First-principles data

r2SCAN-D4//ωB97X-D3(BJ) gives the gas-phase dissociative electron attachment e⁻ + NbMe → Nb⁻ + CH3 (remark: not checked against measurements; an atom's spin-orbit lowering may be too small) a 0 K thermochemical threshold energy of 1.90 eV.
r2SCAN + Boltzmann transport with a constant relaxation time predicts that C36 Zn$_2$Nb (relaxed using the r2SCAN functional) (remark: this method missed its lab check on Hall coefficients for a constant mean free path; the mean Hall coefficient's sign depends on the scattering that is assumed) has an ordinary low-field Hall coefficient R$_H$ for B ∥ a at 295 K (negative for electrons) of -0.742 ×10⁻¹⁰ m³/C, an ordinary Hall coefficient R$_0$ in the low-field limit (T = 295 K, H ∥ c, negative for electrons) of -6.12 ×10⁻¹⁰ m³/C and a direction-averaged ordinary low-field Hall coefficient R$_H$ at 295 K (negative for electrons) of -2.53 ×10⁻¹⁰ m³/C.
optB86b-vdW on r2SCAN geometries predicts that migration of the titanium vacancy in pentatitanium trisilicide (P6$_3$/mcm) (self-diffusion) (remark: not checked against measurements; activation energies built on it missed their lab check) has a migration energy along [001] of 2.75 eV and an upper bound on the 3D migration barrier of 2.98 eV.
HSE06-D3(BJ) on r2SCAN+rVV10 geometries predicts that an isolated O$_2$ molecule on defect-free, free-standing hexagonal bilayer SiO$_2$ (at the maximum of the minimum-energy path through the sheet) has a net spin magnetic moment μ$_s$ of 2 μB and a computed gap between the highest occupied and lowest unoccupied states at Γ for a sheet supercell of 84 atoms of 4.78 eV.
transition-state theory on r2SCAN+rVV10 gives pentakis(dimethylamido)tantalum adsorbed on a full inhibitor layer of aniline (bound by aniline → C6H6N* + ½ H2; 1.9 per nm²) on bare Ru(0001) (1.57 nm² cell, gas at 10 Pa) (remark: not checked against measurements; with estimated vibrations) a log₁₀ of the equilibrium fractional surface coverage of the undissociated molecule at 250 °C, reactions excluded of -5.6.
r2SCAN+rVV10 predicts that SiH(NMe2)3 adsorbed on a free sheet of graphene (0.77 intact molecules per nm²) has a minimum nonbonded H(ads)···C(surf) distance of 2.79 Å.
HSE06 on r2SCAN geometries predicts that a Zn atom (bonded to 4 O; 3.97 Å from the defect) at interstitial H (charge -1; as a hydroxyl; nearest metals Zn at 2.5 Å, Ga at 2.6 Å, Ga at 2.6 Å, Zn at 2.7 Å and In at 3.0 Å) in amorphous form of InGaZnO$_4$ (remark: such values missed their lab check; a learned potential made the glass; it may ionize in a larger cell; metals trap two of the electrons, and in HSE06 such forms are almost never as stable as charge +1; includes a lasting rearrangement of the glass) has a nuclear quadrupole coupling constant C_Q of ⁶⁷Zn of 19.7 MHz.
HISS gives a Ga vacancy with added 3 H near the interface of amorphous SiO2 on amorphous InGaZnO4 (model 2) (at a depth of 2.4 Å in amorphous InGaZnO$_4$ from interface 1) (remark: one site in one model; includes a wider rearrangement of the stack; an unsure charge correction; the same calculation in HSE06 missed its lab check) a trap energy E$_T$ − E$_V$ for the +4/0 transition, with respect to the a-InGaZnO$_4$ valence band of 1.48 eV.
PBE0-D3(BJ)//ωB97X-D3(BJ) predicts that the gas-phase ligand exchange Ir(MeCp)(chd) + Al(CH3)3 → Ir(CH3)(chd) + Al(MeCp)(CH3)2 (chd: 1,3-cyclohexadiene) (remark: not checked against measurements) has a ΔH$_{rxn}$ at 298 K of 175.3 kJ mol⁻¹.
optB86b-vdW on r2SCAN geometries gives $\mathrm{Li_{Si}}$ in moly disilicide (I4/mmm) (remark: not checked against measurements; may not be converged with the cell's size) a Li impurity formation energy, referenced to bulk Li and bulk Si of 0.86 eV.
r2SCAN predicts that an O atom (bonded to 4 In at 2.13 to 2.28 Å) (the lower in coupling of 2 such) in amorphous indium gallium zinc oxide with an atomic ratio of In:Ga:Zn = 4:1:1 (sample 2, generated by quenching, no defect introduced) (remark: such values missed their lab check; a learned potential made the glass) has a ¹⁷O QCC (C_Q) of -1.79 MHz and an asymmetry parameter η of the electric field gradient tensor of 0.60.
RPBE//rev-vdW-DF2 predicts that splitting of chemisorbed SiH$_2$F$_2$ into adsorbed SiHF$_2$ and a hydrogen adatom on Si-terminated C54-type TiSi$_2$(111) (remark: not checked against measurements) has a reaction energy at infinite separation of the adsorbed species of -0.26 eV.
harmonic transition-state theory on optB88-vdW//rev-vdW-DF2 predicts that the reaction BHCl2* → BCl2* + H* on Mo(111) (remark: the same calculation in rev-vdW-DF2 missed its lab check on barriers; further bonds break past the saddle) has a log10 k$_f$(200 °C) in s⁻¹ of 5.5, a log10 k$_f$(300 °C) in s⁻¹ of 6.8, a log10 k$_f$(400 °C) in s⁻¹ of 7.7, a log10(k$_{rev}$/s⁻¹) at 300 °C, per site at unit coverages of 9.3 and a log10 of the reaction probability per gas-surface collision at 300 °C of 0.0.
r2SCAN gives an In atom (bonded to 5 O and 1 H; to 6 O without the defect; 2.18 Å from the defect) at interstitial H (charge -1; as H on metal; nearest metals In at 1.8 Å, In at 2.0 Å, In at 2.2 Å, In at 3.0 Å and In at 3.4 Å) in amorphous In2O3 (remark: not checked against measurements; a learned potential made the glass; usually not the lowest form at this charge; includes a lasting rearrangement of the glass; without the cell's charged background, about 0.2 eV higher per unit of positive charge; with the core hole its sign may differ) an initial-state In 1s core-level binding energy shift relative to the In average in the defect-free film of -0.06 eV and an initial-state indium 1s core-electron binding energy minus that of the same atom without the defect of 0.06 eV.
r2SCAN on HSE06 geometries predicts that a nearest-neighbor $\mathrm{V_{Si}}$–$\mathrm{F_{C}}$ pair in 4H-carborundum (4H polytype, charge -2, spin 1/2, on the hexagonal site of Si and the quasi-cubic site of C, about C1 symmetry, nucleus: Si with 4 C at 1.83 to 1.91 Å, 1.83 Å from the atom with the most spin) (remark: the isotropic part lacks core polarization) has a ²⁹Si isotropic hyperfine coupling constant of 30.5 MHz and a silicon-29 dipolar hyperfine coupling constant (A∥ − A$_{iso}$)/2 of 0.65 MHz.
RPBE//rev-vdW-DF2 gives the reaction Ta(N(CH3)2)5* + H* → Ta(N(CH3)2)4* + HN(CH3)2* on Al-terminated Al3Ta(110) (remark: the saddle is only one stage's, and another may be higher; a lower minimum lies just before the saddle; DFT didn't follow the whole path) an E$_a$ relative to separately adsorbed reactants of 0.97 eV.
r2SCAN+rVV10 gives the band of the antisymmetric N-H stretch of weakly hydrogen-bonded NH2 bonded to Si (4 modes per cell) at the reacting site after the step N-H* + MoF6 → N-MoF5* + HF on β-Si3N4(0001) with 6.0 NH2 and 6.0 NH per nm² (1.5 nm² cell) (remark: not checked against measurements; the product may have lower forms) an infrared intensity I$_⊥$ (per cell, field perpendicular to the surface plane) of 14 km/mol.
PBEsol gives polar orthorhombic (Pca21) ZrO2 with Ga on 6.25% of the cation sites and Nb on 6.25% of the cation sites (stress-free, one quasi-random Zr28Ga2Nb2O64 cell, uniform polarization reversal through the tetragonal structure) (remark: not checked against measurements) a polarisation switching barrier of 21.8 meV per formula unit, an E$_{reversed}$ − E$_{initial}$ (dopants fixed in place) of 3.1 meV per formula unit and a switched charge density along c divided by two (P$_s$) of 49.8 μC/cm².
transition-state theory on rev-vdW-DF2//r2SCAN+rVV10 gives the reaction HfCpCl3 → Hf(C5H5)Cl2* + Cl* (HfCpCl3 = trichloro(cyclopentadienyl)hafnium) on amorphous TiO$_2$ surface with an OH density of 4.1 nm⁻² (1.46 nm² slab cell, gas phase at 10 Pa) (remark: this method missed its lab check on sticking probabilities; one patch of a glass that a learned potential made; the product can fall back, so it assumes a further step that takes 1 s; the product is barely a minimum; the saddle may be that of another motion) a log10 of the net rate per site in s⁻¹ at 150 °C, for this reaction in the absence of competing ones of -3.6, a log10 of the net rate per site in s⁻¹ at 250 °C, for this reaction in the absence of competing ones of -5.2, a log10 of the net rate per site in s⁻¹ at 350 °C, for this reaction in the absence of competing ones of -6.7 and a log10 of the net rate per site in s⁻¹ at 450 °C, for this reaction in the absence of competing ones of -7.8.
a collision-limit estimate on PBE0-D3(BJ) predicts that the gas-phase reaction SnMe3(OiPr) → SnMe2(OiPr) + Me (remark: not checked against measurements) has a log10 of the upper limit to the high-pressure-limit rate constant (s⁻¹) at 200 °C of -12.2, a log10 of the upper limit to the high-pressure-limit rate constant (s⁻¹) at 300 °C of -6.9 and a log10 of the upper limit to the high-pressure-limit rate constant (s⁻¹) at 400 °C of -3.1.
PBE0-D3(BJ)//ωB97X-D3(BJ) gives gaseous GeCl3I (name: trichloroiodogermane) (remark: not checked against measurements; probably a little low, as the bonds to iodine come out too short) a vertical electron affinity of 1.18 eV and a vertical electron detachment energy of the anion of 3.40 eV.
r2SCAN+rVV10 with HSE06 band edges gives $\mathrm{As_{i}}$ in 2H-molybdenum(IV) selenide (best-case growth conditions for incorporation, μ_As = 0 eV with the elemental standard state as zero) (remark: a lower state may be missing; not checked against measurements) an E$_f$(q = -3, E$_F$ = E$_{VBM}$) of 8.07 eV and a formation energy (E$_F$ = E$_g$/2) of 3.72 eV.
r2SCAN+rVV10//rev-vdW-DF2 gives Ir(CH$_2$CHCH$_2$)(CH$_2$CCH$_2$)/Ir(111) (remark: the same calculation in rev-vdW-DF2 missed its lab check) an E$_f$ [reference phases: Ir(s), CH$_4$(g), H$_2$(g)] of 5.18 eV.
LAK on r2SCAN geometries predicts that an In atom (bonded to 5 O; 3.06 Å from the defect) at interstitial H (charge +1; as a hydroxyl; nearest metals Ga at 2.4 Å, In at 2.6 Å, In at 2.9 Å, In at 3.1 Å and In at 3.3 Å) in amorphous In-Ga-Zn oxide (In:Ga:Zn = 10:1:1) (remark: such values missed their lab check, which had only other elements; a learned potential made the glass; includes a lasting rearrangement of the glass) has a ¹¹⁵In NQCC (C_Q) of -199 MHz.
B2GP-PLYP-D3(BJ)//ωB97X-D3(BJ) gives the gas-phase ion-pair formation e⁻ + RhCp(PF3) → RhCp⁺ + PF3⁻ + e⁻ (remark: not checked against measurements; a ground state's spin is unsure) a 0 K thermochemical threshold energy of 9.06 eV.
ωB97X-D3(BJ) gives gaseous VO⁺ (triplet, cation of: vanadium monoxide) a distance between V and O of 1.521 Å.
transition-state theory on rev-vdW-DF2//r2SCAN+rVV10 gives the reaction SiH2Cl2(g) → SiH2Cl* + Cl* (dissociative adsorption) at the two atoms of one dimer (bare Si and bare Si) on H-terminated Si(001)-(2×1) apart from the reaction site, with one subsurface Sn atom directly below the reaction site (lateral cell area of 2.36 nm²) (remark: r2SCAN+rVV10 missed its lab check on barriers) a decadic logarithm of the rate per available site in 1/s, from the gas phase over the barrier, at 1 Torr and 400 °C of 2.8, a decadic logarithm of the rate per available site in 1/s, from the gas phase over the barrier, at 1 Torr and 600 °C of 2.5, a decadic logarithm of the rate per available site in 1/s, from the gas phase over the barrier, at 1 Torr and 800 °C of 2.4, a decadic logarithm of the rate per available site in 1/s, from the gas phase over the barrier, at 1 Torr and 1000 °C of 2.3, a log10[k(400 °C)/s⁻¹], starting from the adsorbed state of 11.1 and a log10[k(600 °C)/s⁻¹], starting from the adsorbed state of 11.2.
LAK on r2SCAN geometries predicts that a Zn atom (bonded to 5 O; to 4 O without the defect; 4.00 Å from the defect) at an O vacancy holding one H (charge -1; as H on metal; the missing O was bonded to 2 In and 2 Ga; nearest metals In at 2.0 Å, In at 2.3 Å, Ga at 2.3 Å, Ga at 2.3 Å and In at 2.9 Å) in amorphous In-Ga-Zn oxide (In:Ga:Zn = 3:2:1) (remark: such values missed their lab check; a learned potential made the glass; it may ionize in a larger cell; metals trap two of the electrons, and in HSE06 such forms are almost never as stable as charge +1) has a nuclear quadrupole coupling constant C_Q of ⁶⁷Zn of 21.6 MHz.
r2SCAN+rVV10//rev-vdW-DF2 gives CH$_3$CHCHC* → CH$_2$CHCHC* + H* on Co/Si-terminated CoSi(100) (remark: not checked against measurements; the slab's lower magnetic state isn't used) a reaction energy at infinite separation of the adsorbed species of 0.30 eV.
PBEsol on r2SCAN+rVV10 geometries gives the 10-cation-layer free-standing (001) slab of α-PbO$_2$-structured GeO$_2$ (Pbcn) (indices in the a, b, c = 4.3, 5.3, 4.8 Å setting, adsorbate-free) (remark: not checked against measurements) a surface energy (mean of both faces) of 1.41 J m⁻², an energy relative to bulk rutile (P42/mnm) of 299.8 meV per cation, a total energy of the uncleaved crystal relative to that of bulk rutile (space group P42/mnm) of 98.0 meV per cation and an abs(E$_{vac}$(top face) − E$_{vac}$(bottom face)) of 0.00 eV.
ωB97X-D3(BJ) predicts that the gas-phase ligand exchange Al(CH3)2Cl + AlH(CH3)2 → AlH(CH3)Cl + Al(CH3)3 has an Al-H distance (new bond, first product) of 1.58 Å, a Mayer bond order of the first product's new aluminum–hydrogen bond of 0.95, a Hirshfeld charge of Al in the first product of 0.55 e, a r_Al–C (new bond in product 2) of 1.96 Å, a Mayer bond order of the new Al-C bond in the second product of 1.05 and a Hirshfeld charge of the aluminum atom in the second product of 0.59 e.
r2SCAN on r2SCAN+rVV10 geometries gives a surface Al atom (bonded to 5 O, and to O of the adsorbate; 1.9 Å below the adsorbate-free surface's top heavy atom) beside intact adsorbed EtCOOH on amorphous Al2O3 with 7.2 OH per nm² (coverage 0.90 per nm²) (remark: one small patch, and a learned potential made the glass; the surface is metastable, as it has a lower form) a ground-state Bader charge of Al of 2.53 e and a final-state Bader charge of Al, including the core-hole charge of 2.99 e.